crystal & space group & case & theory & m*$_{DOS}$,e (HSE06) [m0] \\
\hline
Mg2Zn2InNS4 & Pca21 & carriers: electrons & HSE06 with spin-orbit coupling where it matters, at 300 K & 0.36 \\